Simulation summary

PBEsol ΔSCF on r²SCAN geometries predicts that antisite gallium on the arsenic sublattice next to antisite gallium on the arsenic sublattice in zincblende gallium(III) arsenide in F-43m, no. 216 (charge -2, atom: As with 4 Ga at 2.40 to 2.46 Å, 3.9 Å from the defect) (remark: such values missed their lab check; one k-point can split like atoms by about 0.3 eV) has a change in arsenic 3d binding energy from its perfect-crystal value of -0.66 eV.

LAK on r²SCAN geometries predicts that a Ga atom (bonded to 4 O; 3.51 Å from the defect) at an O vacancy (charge 0; the missing O was bonded to 3 Ga; nearest metals Ga at 1.5 Å, Ga at 1.9 Å, Ga at 2.2 Å, Ga at 3.1 Å and Zn at 3.4 Å) in amorphous Ga-Zn oxide (Ga:Zn = 2:1) (remark: such values missed their lab check; a learned potential made the glass; includes a lasting rearrangement of the glass) has a quadrupole interaction constant C_Q of the ⁷¹Ga nucleus of -15.7 MHz.

DFT (r2SCAN) predicts that Sn on Ga's site next to Zn on Ga's site in beta-Ga2O3 in C2/m (in its lowest form at each charge) (remark: not checked against measurements) has an algebraically smallest eigenvalue of P_ij, the elastic dipole tensor, in the 0 charge state (positive if the crystal expands) of 9.7 eV, an intermediate eigenvalue of the elastic dipole tensor in charge state 0 (positive for lattice expansion) of 11.3 eV and an elastic dipole tensor, max. principal value (q = 0, > 0 for expansion) of 12.3 eV.

DFT (r2SCAN) gives palladium diffusing by the vacancy mechanism in RuTi in Pm-3m, no. 221 (occupying the Ti lattice site, associated with a missing Ti atom) a palladium Bader net charge in the minimum-energy state of -0.60 e, a m_Pd, lowest-energy state of 0 Bohr magnetons, a ground-state relaxation volume of -6.7 Å^3, a minimum Pd-Ru distance in the ground state of 2.70 Å and a minimum Pd-Ti distance in the ground state of 2.92 Å.

PBEsol ΔSCF on r²SCAN+rVV10 geometries predicts that a surface Ta atom (bonded to H and 5 N; 0.6 Å below the adsorbate-free surface's top heavy atom; one of 3 alike) beside intact adsorbed trisilylamine on adsorbate-free cubic-phase TaN(100) with structural distortion (coverage 0.65 × 10¹⁴ cm⁻²) (remark: its lab check passed, but had no case like this; the thin slab distorts; the surface is metastable, as it has a lower form; the slab is probably too thin, so it may be 0.4 eV off; at best metastable, as a reacted form is lower; a bond of the surface opens) has a Ta 4f7/2 relative binding energy (substrate line set to zero) of -0.36 eV.

DFT (r2SCAN) gives boron substituting for aluminum next to germanium substituting for aluminum in 2H-aluminum nitride (charge +1, Cs symmetry, local vibrational mode: the 2nd highest of 2, in a phonon gap) (remark: its lab check passed, but had no case like this) a change in harmonic wavenumber when the defect's boron-11 atom is replaced by boron-10 of 4.3 cm-1.

r²SCAN on HSE06 geometries predicts that bismuth substituting for zirconium in m-zirconium oxide (charge 0, spin 1/2, about C1 symmetry, nucleus: O with 3 Zr at 2.16 to 2.24 Å and 1 Bi at 2.27 Å, 2.27 Å from the atom with the most spin) (remark: this charge is never the stable one; in a test radical the isotropic part was over 25% off the all-electron value) has a ¹⁷O A_iso of -58.7 MHz and an electron–nuclear dipolar coupling constant T for ¹⁷O (A∥ = A_iso + 2T) of -22.1 MHz.

hybrid DFT (HSE06) predicts that N on O's site next to interstitial H in cubic Y2O3 in Ia-3 (charge +1, spin 1/2, about C1 symmetry, nucleus: O with 4 Y at 2.19 to 2.31 Å, 4.55 Å from the atom with the most spin) (remark: this charge is never the stable one) has a p-orbital spin population in the atom's PAW sphere of 0.022 electrons.

HSE06-D3(BJ)//r²SCAN+rVV10 gives the etch step *AsH2 + *AsH → *As + AsH3(g) (AsH3 forming from AsH2 and a neighbouring AsH; once the site has reacted with 3 HBr) on bare In0.5Ga0.5As(110) (1.46 nm² cell) (remark: its k-points omit Γ, so the gap may be too wide; the alloy is an ordered stand-in; the initial surface may have a lower form) a theoretical HOMO–LUMO gap of the thin slab before the step, including surface states of 2.04 eV, an E_HOMO − E_vac of the slab before reaction of -6.23 eV and a pre-reaction lowest unoccupied energy level of the slab with respect to vacuum of -4.19 eV.

DFT (r2SCAN) gives an O atom (bonded to 1 In and 2 Ga; 3.86 Å from the defect) at an O vacancy (charge +2; the missing O was bonded to 3 Ga; nearest metals Ga at 2.4 Å, Ga at 2.8 Å, Ga at 2.9 Å, Ga at 3.2 Å and Ga at 3.3 Å) in amorphous In-Ga-Zn-O (In:Ga:Zn = 1:4:1) (remark: such values missed their lab check; a learned potential made the glass; includes a lasting rearrangement of the glass) a nuclear quadrupole coupling constant C_Q of ¹⁷O of 3.41 MHz and a η (EFG) of 0.55.

rev-vdW-DF2 gives the reaction Al(N(CH3)2)3* + Ni(tmeda)Cl2* → Al(N(CH3)2)3Cl* + Ni(tmeda)Cl* on Al-terminated NiAl(100) (tmeda: tetramethylethylenediamine) (remark: a much lower path may exist) a Ni–Cl distance in the transition state, breaking bond of 3.68 Å, a transition-state Al–Cl distance for the bond being formed of 2.54 Å, a transition-state imaginary-mode wavenumber with immobile slab atoms, sign dropped of 141 cm-1, a transition-state net Bader charge of the adsorbate of -2.97 e and a ZPVE correction to the forward barrier height of -0.04 eV.

optB88-vdW//rev-vdW-DF2 gives RuF5 adsorbed on the Al/Ru-terminated RuAl(110) surface (remark: the same calculation in rev-vdW-DF2 missed its lab check) an adsorption energy, with more negative values meaning stronger binding of -5.67 eV and a reaction energy of formation from solid ruthenium, gaseous HF and gaseous H2 of -1.66 eV.